Computed values

1. SnPbSeTe (C2): r2SCAN mixing energy relative to Pb2SeTe and Sn2SeTe in the Pmm2 structure 0.859 meV atom⁻¹
2. CdHgZnTe3 (Pmm2): PET-OMat-S (machine-learned potential) bulk elastic modulus 36 GPa
3. 1T-HfS2, biaxially strained by -0.75% in the (0001) plane: r2SCAN+D3(BJ) a-axis length 3.593 angstrom, unit-cell parameter c 5.883 angstrom, mass per unit volume 6.126 g/cm³, mean NN distance 2.528 angstrom, minimum first-shell coordination distance d_min of Hf 2.528 angstrom, largest Hf–ligand distance in the first coordination shell 2.528 angstrom [measured: unstrained HfS2 (P-3m1): density 6.18 g/cm³ (pycnometry); unstrained HfS2 (hexagonal, P-3m1): a = 3.64, c = 5.84 Å]
4. WMo3 (P4/nmm): N12 mean atomic volume 16 Å³/atom
5. RhIr2Mg3 (P4/mmm): HSE06 (remark: without LO-TO splitting) highest optical phonon frequency at Γ 343 cm-1
6. NbGe2 (I4/mmm): RPA@r2SCAN heat of formation -0.3 eV atom⁻¹ [measured: NbGe2 (P6222): formation enthalpy -20.8 kcal/mol (298 K)]
7. BaAgSn3 (I4mm), with the lattice vectors of BaCuSn3: HSE06 (remark: without LO-TO splitting) highest optical phonon frequency at Γ 187 cm-1
8. MgCdGe2As4 (I-4), uniaxial strain ∥ [100]: -1%: HSE06 min. optical phonon freq. at Γ (imag. as negative) 59.64 cm-1